Relaxed structures from a DFT study of an Al vacancy near the interface of Si3N4 on the polar faces of Al0.25Ga0.75N

They can include metastable forms and reference structures, such as a clean host or a free molecule. Learned potentials proposed many of the starting structures, and made any amorphous part.

A periodic cell (Al19Ga55H21N146Si50, charge +2, net moment 1 μB), relaxed in r2SCAN:
291
Lattice="11.4786 0 0 -0.4415 11.4701 0 -0.3003 -0.2072 23.7841" pbc="T T T"
H 7.265 10.317 0.021
N 10.171 1.204 0.499
N 0.011 6.613 0.57
N 9.141 4.399 0.684
N 6.957 1.977 0.806
N 3.793 2.719 0.844
N 6.06 5.029 0.768
N 10.538 9.667 0.846
N 4.271 11.074 0.777
N 0.712 3.53 0.861
N 8.291 7.362 0.94
N 5.218 8.042 0.907
N 2.088 8.89 0.866
N 1.594 0.425 1.006
N 3.062 5.802 1.025
N 7.448 10.419 1.009
Ga 8.713 2.491 1.222
Ga 10.127 7.841 1.349
Al 9.228 10.966 1.31
Ga 6.504 0.264 1.406
Ga 3.336 0.892 1.432
Al 0.367 1.697 1.375
Ga 5.65 3.192 1.381
Ga 10.891 4.86 1.413
Ga 7.806 5.559 1.438
Al 4.743 6.271 1.445
Ga 1.744 7.045 1.396
Al 0.809 10.187 1.431
Ga 2.534 4.084 1.474
Ga 6.965 8.628 1.527
Ga 3.874 9.326 1.49
N 9.217 10.928 3.242
N 0.332 1.801 3.327
N 8.741 2.499 3.26
N 5.611 3.317 3.348
N 10.103 7.807 3.342
N 0.836 10.08 3.349
N 6.494 0.181 3.361
N 3.463 0.951 3.389
N 10.851 4.817 3.365
N 7.783 5.535 3.37
N 4.803 6.334 3.371
N 1.679 7.094 3.432
N 6.937 8.604 3.446
N 3.865 9.306 3.424
N 2.51 4.058 3.454
Ga 1.656 0.461 3.911
Ga 10.064 1.239 3.926
Ga 6.939 1.991 3.891
Al 3.032 5.833 3.91
Ga 10.531 9.633 3.934
Ga 3.86 2.747 3.977
Ga 0.726 3.583 3.98
Ga 9.085 4.245 4.042
Al 6.043 5.047 3.953
Ga -0.067 6.529 4.013
Ga 8.308 7.326 3.954
Al 5.202 8.079 4.002
Al 2.107 8.853 4.003
Ga 7.436 10.426 3.95
Ga 4.313 11.133 4.023
N 6.084 5.023 5.838
N 3.048 5.863 5.849
N 1.643 0.525 5.901
N 10.073 1.268 5.884
N 6.936 1.936 5.87
N 3.849 2.755 5.924
N 8.353 7.288 5.895
N 5.201 8.139 5.885
N 2.14 8.851 5.91
N 10.537 9.597 5.893
N 7.426 10.442 5.908
N 4.343 11.132 5.98
N 0.664 3.853 6.085
N 0.046 6.274 6.094
Ga 8.695 2.542 6.42
Ga 7.883 5.458 6.407
Al 6.534 0.195 6.519
Ga 5.645 3.245 6.515
Ga 4.82 6.338 6.519
Al 1.82 7.095 6.531
Ga 6.986 8.628 6.493
Al 3.897 9.372 6.524
Ga 9.202 10.91 6.536
Ga 3.433 0.967 6.569
Ga 0.318 1.772 6.601
Ga 2.652 4.117 6.557
Ga 10.074 7.83 6.567
Ga 0.818 10.164 6.559
N -0.066 4.934 6.69
N 11.158 4.861 8.099
N 6.562 0.22 8.418
N 8.791 2.525 8.366
N 7.874 5.543 8.35
N 1.795 7.118 8.392
N 6.977 8.624 8.429
N 3.951 9.34 8.407
N 3.439 1.011 8.524
N 0.435 1.723 8.528
N 5.656 3.285 8.466
N 2.674 4.03 8.487
N 4.874 6.324 8.469
N 10.133 7.917 8.472
N 0.864 10.203 8.52
N 9.233 10.925 8.476
Ga 9.217 4.309 8.928
Al 6.142 5.027 9.029
Ga 0.03 6.677 9.001
Ga 8.333 7.356 8.997
Al 5.252 8.103 9.032
Ga 10.095 1.243 9.094
Ga 7.001 2.003 9.068
Al 3.944 2.752 9.115
Ga 0.939 3.501 9.113
Ga 3.083 5.835 9.121
Ga 2.194 8.893 9.131
Ga 7.447 10.412 9.082
Ga 4.335 11.145 9.069
Al 1.745 0.456 9.177
Ga 10.579 9.718 9.203
N 9.273 4.321 10.844
N 6.176 5.003 10.916
N 0.019 6.636 10.903
N 8.37 7.383 10.894
N 5.236 8.095 10.909
N 10.091 1.299 11.023
N 7.077 1.993 11.028
N 3.938 2.771 11.001
N 3.008 5.851 11.044
N 7.454 10.415 11.033
N 4.288 11.059 11
N 1.706 0.461 11.084
N 0.851 3.512 11.077
N 2.205 8.818 11.08
N 10.579 9.76 11.201
Al 8.824 2.591 11.541
Ga 11.01 4.874 11.521
Ga 6.492 0.178 11.588
Al 0.374 1.715 11.631
Ga 5.708 3.236 11.637
Ga 7.907 5.623 11.552
Ga 4.834 6.279 11.562
Ga 10.121 7.904 11.592
Ga 7.007 8.601 11.56
Al 3.958 9.278 11.619
Ga 3.496 0.972 11.721
Al 1.705 7.079 11.676
Ga 2.647 4.066 11.789
Ga 9.146 11.032 11.767
Ga 0.967 10.124 11.887
H 0.25 1.555 13.205
H 3.691 1.12 13.288
N 8.97 2.959 13.342
N 6.116 0.029 13.414
N 10.822 5.202 13.429
N 5.039 6.11 13.45
N 6.997 8.281 13.437
N 8.106 5.771 13.457
N 1.408 7.159 13.534
N 10.012 7.817 13.477
N 4.075 8.699 13.551
N 5.597 3.152 13.718
N 2.966 4.288 13.654
N 9.046 0.004 13.781
N 1.585 9.838 13.81
H 6.566 3.409 13.945
H 0.007 4.534 13.865
Si 9.173 4.571 13.918
Si 8.413 7.419 13.997
Si 5.505 7.624 14.044
H 4.277 9.629 13.958
Si -0.194 6.846 14.115
Si 4.571 4.664 14.217
H 0.462 2.66 14.298
Si 2.397 8.35 14.316
H 9.345 10.986 14.346
Si 5.636 1.357 14.458
Si 8.864 1.739 14.54
Si 6.98 11.194 14.481
N 0.563 3.407 14.995
N 7.292 1.401 15.133
Si 2.185 3.91 15.122
Si 0.903 10.61 15.107
N 1.533 0.813 15.367
N 10.675 10.653 15.521
N 9.216 4.324 15.58
N 10.113 1.847 15.744
N 3.382 2.748 15.702
N 8.473 7.856 15.701
N 4.676 0.478 15.762
N 5.697 7.665 15.752
N 6.603 10.187 15.781
N 4.717 4.845 15.946
N -0.377 6.792 15.861
Si 10.629 3.466 16.024
N 2.815 8.051 16
Si -0.094 0.812 16.131
Si 3.031 1.187 16.138
H 9.029 5.107 16.194
N 1.956 5.264 16.244
Si 7.046 8.596 16.294
Si 9.809 7.583 16.747
Si 4.378 7.936 16.748
N 1.284 10.023 16.744
Si 4.544 3.353 16.845
Si 5.277 10.871 16.776
H 6.439 2.085 16.944
Si 0.505 5.755 17.008
Si 3.447 5.403 17.056
Si -0.369 10.199 17.145
N 4.247 9.584 17.38
N 11.075 4.213 17.469
Si 2.51 9.171 17.452
N 5.702 2.377 17.59
H 6.806 6.047 17.692
N 2.596 1.36 17.785
N 10.297 8.917 17.788
N -0.149 0.318 17.853
N 9.396 6.433 17.938
N 6.85 0.126 18.034
N 4.057 6.71 17.954
N 7.084 8.771 18.007
N 3.492 4.011 18.055
H 2.04 0.62 18.188
N 0.601 6.749 18.446
H 8.741 2.142 18.496
Si 7.924 5.994 18.647
Si 7.369 10.364 18.738
Si 2.665 2.739 18.793
Si 10.057 3.888 18.909
Si 5.913 1.28 19.017
N 9.638 2.208 18.973
N 8.349 4.431 19.201
Si 10.56 6.513 19.226
N 2.103 8.854 19.19
Si 10.355 0.685 19.268
N 8.975 10.672 19.359
Si 10.106 9.296 19.493
Si 6.495 8.128 19.57
Si 4.267 6.285 19.68
N 4.973 -0.058 19.82
N 1.292 3.032 19.831
Si 1.599 7.274 19.798
N 10.922 4.98 19.941
N 3.798 2.309 19.988
N 5.415 4.909 20.034
N 2.557 5.866 20.139
N 7.491 6.865 20.102
N 4.887 7.93 20.129
N 6.39 2.481 20.243
N 9.893 7.772 20.174
N 6.634 9.756 20.177
Si 7.098 4.052 20.293
N 2.131 0.325 20.369
Si 1.708 10.069 20.433
Si 1.119 4.659 20.476
N -0.035 9.89 20.451
Si 4.883 3.373 20.619
Si 3.763 0.748 20.654
Si 4.774 9.738 20.658
Si 1.114 1.601 20.91
N 10.974 0.942 20.998
H -0.399 10.699 20.97
Si 8.683 7.379 21.323
N 0.693 7.373 21.434
H 0.15 8.236 21.386
N 3.126 9.879 21.533
Si 7.25 10.091 21.775
N 8.357 0.283 22.019
N 7.329 4.329 22.04
N 0.764 4.83 22.199
N 9.533 6.033 22.23
N 8.196 8.745 22.194
H 7.544 0.839 22.309
N 4.05 0.945 22.342
N 4.486 3.651 22.279
N 5.52 10.15 22.271
Si 9.793 1.259 22.358
N 1.638 2.292 22.414
N 10.088 3.038 22.392
H 5.449 6.155 22.404
Si -0.179 6.241 22.502
Si 8.937 4.409 22.685
Si 5.743 4.76 22.788
Si 4.031 10.826 22.803
Si 3.396 2.417 22.898
Si 0.346 3.353 22.906
H 1.851 8.651 23.627
H 10.182 9.421 23.605
H 7.955 7.317 23.71
H 4.948 7.899 23.669

A periodic cell (Al19Ga55H21N146Si50, net moment 1 μB), relaxed in r2SCAN:
291
Lattice="11.4786 0 0 -0.4415 11.4701 0 -0.3003 -0.2072 23.7841" pbc="T T T"
H 7.24 10.348 0.014
N 10.172 1.226 0.494
N 0.014 6.635 0.558
N 9.15 4.426 0.692
N 6.96 2.002 0.796
N 6.061 5.04 0.771
N 2.094 8.917 0.838
N 10.537 9.704 0.812
N 4.277 11.095 0.777
N 3.794 2.736 0.852
N 0.707 3.55 0.869
N 8.274 7.382 0.906
N 5.211 8.052 0.901
N 1.596 0.45 0.99
N 3.066 5.8 0.965
N 7.442 10.44 0.999
Ga 8.71 2.525 1.256
Ga 10.113 7.878 1.324
Al 9.224 10.989 1.31
Ga 6.51 0.293 1.425
Al 0.371 1.717 1.399
Ga 5.651 3.207 1.405
Ga 7.807 5.586 1.447
Ga 1.763 7.063 1.389
Al 0.81 10.207 1.423
Ga 3.333 0.911 1.45
Ga 2.526 4.106 1.502
Ga 10.9 4.887 1.469
Al 4.729 6.28 1.45
Ga 6.959 8.646 1.527
Ga 3.873 9.344 1.491
N 9.204 10.968 3.226
N 0.333 1.817 3.332
N 8.746 2.542 3.269
N 10.07 7.872 3.269
N 0.837 10.099 3.332
N 6.499 0.219 3.368
N 3.465 0.975 3.397
N 5.608 3.338 3.362
N 10.862 4.871 3.41
N 7.771 5.57 3.363
N 4.786 6.348 3.37
N 1.716 7.133 3.361
N 6.924 8.632 3.436
N 3.877 9.341 3.413
N 2.489 4.074 3.474
Ga 1.656 0.47 3.925
Ga 10.063 1.267 3.942
Ga 6.951 2.026 3.924
Al 3.004 5.856 3.937
Ga 10.521 9.667 3.931
Ga 3.849 2.776 4.008
Al 6.038 5.076 3.966
Ga 8.315 7.362 3.953
Al 5.195 8.097 4.003
Al 2.117 8.873 3.999
Ga 7.434 10.449 3.956
Ga 4.319 11.158 4.035
Ga 0.698 3.597 4.078
Ga 9.088 4.301 4.091
Ga -0.063 6.655 4.055
N 6.073 5.048 5.848
N 1.683 0.487 5.901
N 10.072 1.296 5.895
N 6.958 1.966 5.892
N 3.002 5.871 5.861
N 0.037 6.807 5.904
N 8.341 7.329 5.888
N 5.197 8.148 5.884
N 2.207 8.914 5.895
N 10.506 9.724 5.878
N 7.414 10.459 5.91
N 3.844 2.777 5.95
N 4.37 11.16 5.988
N 0.691 3.621 6.191
Ga 8.74 2.606 6.437
Ga 7.905 5.481 6.391
Al 6.549 0.221 6.526
Ga 5.644 3.267 6.519
Ga 4.779 6.345 6.512
Al 1.727 7.15 6.468
Ga 10.13 7.889 6.492
Ga 6.99 8.63 6.484
Al 3.914 9.394 6.523
Ga 0.826 10.144 6.532
Ga 9.187 10.956 6.533
Ga 3.446 0.977 6.575
Ga 0.361 1.693 6.612
Ga 2.582 4.122 6.597
N 11.041 4.262 6.832
N 11.141 4.611 8.243
N 6.563 0.21 8.43
N 8.789 2.503 8.392
N 7.898 5.514 8.35
N 1.793 7.091 8.366
N 10.133 7.89 8.447
N 6.976 8.611 8.43
N 3.956 9.329 8.414
N 3.445 0.994 8.54
N 5.665 3.273 8.479
N 2.687 4.002 8.533
N 4.875 6.311 8.47
N 0.869 10.171 8.514
N 9.229 10.909 8.485
N 0.45 1.648 8.561
Ga 0.018 6.578 8.887
Ga 9.262 4.283 8.959
Al 6.158 5.019 9.014
Ga 8.35 7.336 8.963
Al 5.255 8.086 9.02
Ga 10.104 1.223 9.098
Ga 7.016 1.994 9.064
Al 3.955 2.739 9.12
Ga 3.073 5.82 9.102
Ga 2.184 8.851 9.102
Ga 7.45 10.394 9.072
Ga 4.339 11.129 9.067
Al 1.753 0.412 9.185
Ga 0.958 3.43 9.168
Ga 10.581 9.674 9.168
N 9.257 4.297 10.886
N 6.176 4.99 10.914
N 0.017 6.594 10.852
N 8.367 7.36 10.879
N 5.239 8.076 10.906
N 10.094 1.279 11.04
N 7.079 1.972 11.041
N 3.946 2.748 11.016
N 3.008 5.831 11.043
N 7.455 10.395 11.034
N 4.291 11.038 11.007
N 1.72 0.432 11.108
N 0.863 3.466 11.141
N 2.204 8.792 11.071
N 10.583 9.732 11.191
Ga 11.013 4.848 11.506
Ga 7.909 5.605 11.544
Ga 4.83 6.26 11.546
Ga 10.13 7.865 11.549
Ga 7.013 8.578 11.542
Ga 6.496 0.158 11.582
Al 8.823 2.57 11.553
Ga 5.716 3.223 11.625
Al 1.691 7.052 11.642
Al 3.953 9.253 11.598
Ga 3.51 0.952 11.722
Al 0.377 1.677 11.657
Ga 9.155 11.004 11.743
Ga 2.65 4.047 11.789
Ga 0.964 10.094 11.867
H 0.232 1.487 13.232
H 3.758 1.121 13.302
N 6.115 0.008 13.414
N 8.968 2.943 13.358
N 10.82 5.192 13.427
N 5.041 6.099 13.445
N 6.998 8.272 13.431
N 8.102 5.761 13.462
N 1.405 7.145 13.518
N 10.011 7.802 13.455
N 4.073 8.683 13.545
N 5.598 3.144 13.723
N 2.972 4.278 13.659
N 9.039 -0.006 13.791
N 1.584 9.822 13.812
H 0.008 4.527 13.854
Si 9.172 4.561 13.912
H 4.275 9.617 13.941
H 6.568 3.395 13.951
Si 8.414 7.409 13.981
Si 5.508 7.613 14.032
Si -0.198 6.836 14.097
Si 4.575 4.655 14.212
H 0.461 2.645 14.295
Si 2.395 8.334 14.301
H 9.339 10.973 14.346
Si 5.617 1.342 14.438
Si 8.856 1.722 14.546
Si 6.975 11.187 14.48
N 0.565 3.39 14.997
N 7.279 1.39 15.133
Si 2.186 3.901 15.119
Si 0.906 10.599 15.106
N 1.538 0.802 15.373
N 10.679 10.647 15.525
N 9.218 4.321 15.58
N 3.379 2.741 15.708
N 5.699 7.659 15.745
N 8.477 7.857 15.693
N 4.67 0.467 15.766
N 10.108 1.838 15.754
N 6.601 10.181 15.784
N 4.717 4.84 15.945
N -0.375 6.792 15.854
Si 10.628 3.459 16.02
N 2.815 8.043 15.993
Si -0.092 0.807 16.13
Si 3.032 1.18 16.143
H 9.046 5.112 16.186
N 1.955 5.257 16.242
Si 7.048 8.59 16.287
Si 9.811 7.583 16.738
Si 4.378 7.93 16.738
N 1.288 10.017 16.747
Si 4.542 3.35 16.842
Si 5.275 10.866 16.774
H 6.428 2.072 16.931
Si 0.504 5.755 17.001
Si 3.447 5.4 17.052
Si -0.364 10.198 17.148
N 4.248 9.576 17.378
N 11.075 4.212 17.464
Si 2.513 9.161 17.45
N 5.701 2.374 17.585
H 6.811 6.046 17.686
N 2.593 1.359 17.79
N 10.297 8.917 17.785
N -0.146 0.316 17.857
N 9.398 6.434 17.932
N 4.057 6.708 17.95
N 6.847 0.126 18.033
N 7.086 8.771 18.003
N 3.491 4.011 18.053
H 2.033 0.623 18.193
N 0.605 6.751 18.439
H 8.746 2.141 18.493
Si 7.926 5.996 18.644
Si 7.368 10.365 18.734
Si 2.666 2.741 18.796
Si 10.059 3.89 18.905
Si 5.911 1.285 19.015
N 9.642 2.209 18.971
N 8.35 4.433 19.199
Si 10.565 6.515 19.221
N 2.104 8.855 19.19
Si 10.359 0.688 19.276
N 8.975 10.675 19.357
Si 10.105 9.299 19.489
Si 6.496 8.132 19.57
Si 4.268 6.286 19.678
N 4.969 -0.051 19.816
N 1.294 3.036 19.832
Si 1.598 7.275 19.8
N 10.924 4.982 19.931
N 3.806 2.312 19.981
N 5.417 4.911 20.024
N 2.559 5.869 20.135
N 7.494 6.868 20.096
N 4.888 7.933 20.126
N 6.394 2.486 20.239
N 9.895 7.774 20.165
N 6.632 9.762 20.172
Si 7.103 4.056 20.3
N 2.129 0.333 20.374
N -0.035 9.897 20.444
Si 1.71 10.075 20.433
Si 1.116 4.661 20.481
Si 4.886 3.378 20.621
Si 3.763 0.755 20.658
Si 4.774 9.748 20.659
Si 1.112 1.609 20.922
N 10.974 0.948 21.004
H -0.399 10.706 20.964
Si 8.689 7.38 21.32
N 0.694 7.375 21.424
H 0.152 8.238 21.379
N 3.129 9.891 21.53
Si 7.254 10.103 21.773
N 8.359 0.292 22.021
N 7.333 4.336 22.043
N 0.759 4.838 22.195
N 9.535 6.039 22.219
N 8.201 8.756 22.169
N 4.051 0.959 22.34
N 4.489 3.658 22.275
N 5.521 10.164 22.263
H 7.552 0.836 22.351
Si 9.793 1.273 22.385
N 1.64 2.309 22.416
N 10.09 3.051 22.391
H 5.454 6.153 22.395
Si -0.177 6.25 22.518
Si 8.941 4.42 22.701
Si 5.745 4.764 22.803
Si 4.035 10.843 22.813
Si 3.396 2.43 22.913
Si 0.345 3.368 22.923
H 1.865 8.689 23.601
H 10.191 9.478 23.572
H 7.916 7.324 23.679
H 4.938 7.899 23.664

A periodic cell (Al19Ga55H21N146Si50, charge -3), relaxed in r2SCAN:
291
Lattice="11.4786 0 0 -0.4415 11.4701 0 -0.3003 -0.2072 23.7841" pbc="T T T"
H 7.273 10.323 0.014
N 10.202 1.195 0.458
N 0.045 6.634 0.527
N 6.985 1.98 0.75
N 9.173 4.412 0.67
N 3.834 2.714 0.833
N 0.75 3.521 0.83
N 6.09 5.025 0.762
N 2.126 8.902 0.834
N 10.566 9.685 0.814
N 4.304 11.081 0.777
N 1.64 0.414 0.914
N 3.107 5.807 0.884
N 8.302 7.378 0.896
N 5.244 8.044 0.904
N 7.47 10.426 0.998
Ga 8.731 2.502 1.262
Ga 10.141 7.86 1.345
Al 9.254 10.967 1.327
Ga 6.541 0.286 1.439
Al 0.411 1.676 1.365
Ga 5.693 3.186 1.418
Ga 10.952 4.868 1.43
Ga 1.8 7.044 1.385
Al 0.842 10.192 1.425
Ga 3.35 0.897 1.459
Ga 2.583 4.112 1.468
Ga 7.838 5.582 1.452
Al 4.755 6.269 1.454
Ga 3.899 9.329 1.506
Ga 6.988 8.632 1.551
N 8.791 2.508 3.227
N 9.224 10.936 3.229
N 0.357 1.747 3.253
N 10.963 4.848 3.315
N 7.815 5.564 3.346
N 1.748 7.109 3.345
N 10.094 7.846 3.274
N 0.862 10.077 3.323
N 6.525 0.213 3.37
N 3.485 0.961 3.391
N 5.668 3.323 3.359
N 2.584 4.07 3.387
N 4.819 6.333 3.363
N 6.941 8.62 3.448
N 3.896 9.326 3.42
Ga 10.102 1.251 3.949
Al 3.033 5.832 3.949
Ga 1.672 0.452 3.958
Ga 7.011 2.023 3.965
Ga 3.893 2.771 4.015
Ga 0.796 3.528 4.044
Ga 9.209 4.293 4.011
Al 6.093 5.065 3.989
Ga 8.337 7.34 3.984
Al 5.212 8.079 4.022
Al 2.13 8.845 4.012
Ga 10.546 9.638 3.95
Ga 7.456 10.438 3.981
Ga 4.34 11.15 4.048
Ga -0.037 6.597 4.063
N 9.038 4.24 5.848
N 1.702 0.416 5.912
N 10.092 1.23 5.891
N 6.972 1.923 5.914
N 3.932 2.75 5.945
N 0.908 3.407 5.889
N 6.064 5.066 5.866
N 2.993 5.852 5.856
N 0.025 6.795 5.898
N 8.322 7.371 5.911
N 5.193 8.136 5.898
N 2.208 8.873 5.904
N 10.514 9.692 5.889
N 7.414 10.455 5.928
N 4.371 11.131 5.994
Al 6.542 0.21 6.538
Ga 0.391 1.762 6.548
Ga 8.774 2.53 6.5
Ga 5.692 3.266 6.527
Ga 2.528 4.048 6.519
Ga 7.888 5.543 6.484
Ga 4.751 6.321 6.522
Al 1.701 7.104 6.486
Ga 10.127 7.86 6.514
Ga 6.982 8.636 6.505
Al 3.902 9.374 6.531
Ga 0.83 10.116 6.544
Ga 9.209 10.939 6.541
Ga 3.444 0.977 6.557
N 6.537 0.212 8.448
N 7.819 5.565 8.434
N 1.749 7.108 8.387
N 3.932 9.336 8.428
N 3.427 1.003 8.539
N 0.426 1.674 8.542
N 8.758 2.489 8.458
N 5.646 3.286 8.502
N 2.635 4.005 8.497
N 4.823 6.324 8.491
N 10.096 7.925 8.473
N 6.945 8.627 8.457
N 0.852 10.183 8.539
N 9.21 10.922 8.503
Ga 9.195 4.309 8.995
N 11.009 4.788 8.978
Al 6.11 5.042 9.042
Ga -0.031 6.616 8.985
Ga 8.325 7.354 9.009
Al 5.225 8.091 9.032
Ga 10.096 1.248 9.105
Ga 6.994 2 9.085
Al 3.911 2.763 9.095
Ga 0.867 3.489 9.116
Ga 3.011 5.811 9.088
Ga 2.158 8.852 9.114
Ga 7.434 10.406 9.077
Ga 4.311 11.138 9.06
Al 1.72 0.449 9.169
Ga 10.556 9.688 9.176
N 6.105 5.017 10.945
N 8.341 7.389 10.931
N 5.212 8.094 10.928
N 3.916 2.767 11.012
N 9.095 4.3 10.973
N 2.953 5.845 11.05
N -0.005 6.743 10.96
N 7.436 10.411 11.048
N 4.268 11.053 11.015
N 1.709 0.453 11.124
N 10.071 1.306 11.061
N 7.032 1.968 11.072
N 2.195 8.819 11.097
N 0.856 3.45 11.195
Ga 10.955 4.876 11.213
N 10.557 9.776 11.219
Ga 6.474 0.162 11.582
Al 8.775 2.58 11.578
Ga 5.682 3.242 11.616
Ga 7.844 5.625 11.58
Ga 4.766 6.277 11.55
Ga 10.102 7.915 11.604
Ga 6.989 8.598 11.561
Al 3.933 9.275 11.608
Ga 3.499 0.981 11.685
Al 0.354 1.704 11.68
Al 1.662 7.083 11.678
Ga 9.137 11.038 11.737
Ga 2.591 4.055 11.785
Ga 0.942 10.117 11.855
H 3.898 1.179 13.315
H 0.193 1.427 13.254
N 6.088 -0.035 13.414
N 8.941 2.934 13.388
N 10.788 5.217 13.367
N 8.069 5.776 13.505
N 5.002 6.118 13.46
N 9.989 7.831 13.509
N 6.978 8.29 13.461
N 1.402 7.147 13.563
N 4.056 8.695 13.571
N 5.582 3.157 13.72
N 2.966 4.273 13.665
H 0.007 4.54 13.678
N 9.004 0.002 13.816
N 1.58 9.834 13.829
H 6.555 3.388 13.949
Si 9.18 4.572 13.873
Si 8.395 7.412 14
Si 5.489 7.623 14.041
H 4.263 9.632 13.956
Si -0.221 6.815 14.079
Si 4.565 4.657 14.204
H 0.437 2.65 14.27
Si 2.379 8.342 14.318
Si 5.533 1.32 14.382
H 9.306 10.973 14.35
Si 6.942 11.188 14.486
Si 8.811 1.724 14.564
N 0.553 3.377 14.991
N 7.218 1.384 15.125
Si 2.169 3.895 15.107
Si 0.89 10.603 15.112
N 1.517 0.804 15.384
N 10.665 10.649 15.539
N 9.213 4.335 15.559
N 3.363 2.73 15.71
N 8.46 7.858 15.718
N 4.635 0.441 15.768
N 10.075 1.84 15.776
N 5.684 7.654 15.76
N 6.581 10.178 15.795
N 4.712 4.83 15.946
N -0.384 6.787 15.857
Si 10.611 3.466 15.993
N 2.801 8.045 16.018
Si -0.115 0.815 16.13
Si 3.015 1.169 16.146
H 9.06 5.14 16.149
N 1.949 5.245 16.248
Si 7.032 8.589 16.292
Si 9.809 7.582 16.736
Si 4.536 3.338 16.828
Si 4.367 7.927 16.751
N 1.28 10.027 16.761
Si 5.258 10.862 16.772
H 6.399 2.038 16.895
Si 3.444 5.387 17.048
Si 0.494 5.75 16.989
Si -0.371 10.205 17.155
N 11.064 4.205 17.45
N 4.242 9.572 17.397
Si 2.504 9.162 17.452
N 5.691 2.354 17.568
H 6.81 6.049 17.683
N 2.589 1.346 17.796
N 10.299 8.916 17.791
N -0.153 0.32 17.864
N 9.398 6.437 17.937
N 6.851 0.12 18.032
N 4.053 6.694 17.952
N 7.08 8.766 18.009
N 3.494 3.998 18.051
H 2.019 0.617 18.196
N 0.605 6.742 18.435
H 8.759 2.129 18.46
Si 7.927 5.993 18.638
Si 7.366 10.358 18.734
Si 2.668 2.73 18.791
Si 10.056 3.884 18.887
Si 5.914 1.278 19.003
N 9.633 2.203 18.977
N 8.347 4.426 19.182
Si 10.567 6.508 19.218
N 2.103 8.843 19.191
Si 10.357 0.686 19.281
N 8.973 10.669 19.36
Si 10.107 9.293 19.493
Si 6.499 8.125 19.573
Si 4.271 6.273 19.672
N 4.974 -0.059 19.806
N 1.29 3.024 19.815
Si 1.6 7.261 19.792
N 10.923 4.97 19.917
N 3.806 2.304 19.98
N 5.421 4.901 20.007
N 2.561 5.855 20.124
N 7.498 6.859 20.094
N 4.891 7.92 20.125
N 6.395 2.48 20.22
N 9.9 7.767 20.165
N 6.633 9.755 20.172
Si 7.109 4.046 20.292
N 2.137 0.317 20.365
N -0.032 9.888 20.449
Si 1.716 10.061 20.436
Si 1.112 4.647 20.467
Si 4.891 3.371 20.61
Si 3.77 0.743 20.653
Si 4.778 9.742 20.659
Si 1.122 1.596 20.91
N 10.983 0.933 20.994
H -0.391 10.705 20.961
Si 8.698 7.368 21.32
N 0.703 7.362 21.406
H 0.162 8.226 21.368
N 3.136 9.879 21.526
Si 7.257 10.098 21.772
N 8.361 0.285 22.01
N 7.348 4.321 22.025
N 0.765 4.825 22.172
N 9.546 6.026 22.202
N 8.207 8.749 22.153
N 4.071 0.942 22.326
N 4.507 3.645 22.262
N 5.525 10.151 22.255
H 7.567 0.817 22.389
Si 9.804 1.255 22.395
N 1.669 2.301 22.386
N 10.107 3.035 22.367
H 5.474 6.13 22.381
Si -0.162 6.241 22.515
Si 8.957 4.402 22.694
Si 5.763 4.745 22.807
Si 4.047 10.832 22.823
Si 3.423 2.412 22.907
Si 0.368 3.35 22.904
H 1.902 8.679 23.598
H 10.223 9.461 23.575
H 7.942 7.333 23.673
H 4.97 7.894 23.669
